Crystal	Symmetry	System	Theory	Remark	Result
NbTaCSe2	-	two-dimensional (2D) nanosheet, bilayer, 180° twist, Se on top of Nb	v2-sregTM	-	D(E) averaged from about 0.2 eV below to about 0.2 eV above EF 0.230 states/eV per atom
anti-Ruddlesden–Popper Ca4As2O	I4/mmm	-	SevenNet-0 (machine-learned potential)	-	E_f -1.74 eV/atom
Ir2NbTiSiGe	P3m1	(1+1) SL	LDA	-	mean atomic volume 14.5 A^3/atom
ZnMgC	F-43m	(1+1) SL	PBEsol	doubtful	static dielectric constant 20.3
Ta2AsP	Cm	-	HSE06	-	calculated band-gap energy 0.00 eV
CoCrSi	P63/mmc	-	PBEsol	-	E_f -0.36 eV/atom
BSe	-	two-dimensional (2D) nanosheet, two monolayers stacked with a 180° twist, selenium over hollow sites	LDA	-	valence band maximum below the vacuum level 5.57 eV
V5Pd	P4/mmm	-	SCAN	-	power reflection coefficient at 589 nm 60.33 %; optical constant n at 589 nm 3.081; imaginary refractive index (589 nm) 3.796; optical constant n at 193 nm 0.994; imaginary refractive index (193 nm) 2.322